Simulation summary

Crystal; Space group; Method; Result
Zn2HfSiO6; R3; r²SCAN; calculated energy gap 4.2 eV
Cd2HgSSe2; P3m1; MACE-MPA-0 (machine-learned potential); "second-order elastic constant C44 11.16 GPa; Poisson's ratio (Hill) 0.360; longitudinal wave velocity of the polycrystalline aggregate 3.161 km s⁻¹; polycrystalline transverse sound velocity 1.478 km s⁻¹; θ_D from elastic constants 160.9 K"